{"formula": "CaZr2TeO8", "sg": "Cmmm", "xc": "PBEsol", "lowest ω_opt(Γ) (< 0 if imaginary) [cm⁻¹]": 97.21, "average electronic part of the relative permittivity": 4.493, "directionally averaged long-wavelength refractive index": 2.120}
{"formula": "barium titanium zirconium oxide (Ba3TiZr2O9)", "sg": "P-3m1", "xc": "PBEsol", "lowest ω_opt(Γ) (< 0 if imaginary) [cm⁻¹]": 82.43, "average electronic part of the relative permittivity": 5.414, "κ_l,avg (300 K) [W/m-K]": 4.942, "phonon thermal conductivity κ_ph in the plane normal to c at room temperature [W/m-K]": 4.907, "phonon thermal conductivity along the c-axis at room temperature [W/m-K]": 5.013, "average κ_L at room temperature (isotopically pure) [W/m-K]": 4.961}
{"formula": "VPd3Se4", "sg": "P-43m", "xc": "r²SCAN", "lowest ω_opt(Γ) (< 0 if imaginary) [cm⁻¹]": 28.89}
{"formula": "beta-white P", "case": "at 0.5 GPa", "xc": "PET-MAD-S 1.6+D3(BJ) (machine-learned potential)", "lowest ω_opt(Γ) (< 0 if imaginary) [cm⁻¹]": 24.22}